Calculated properties

[PBEsol] hexagonal close-packed Al, substitutional In dopant, 1.39% In (remark: doubtful): density of states N(E) averaged over approximately EF ± 0.4 eV = 0.479 states/eV per atom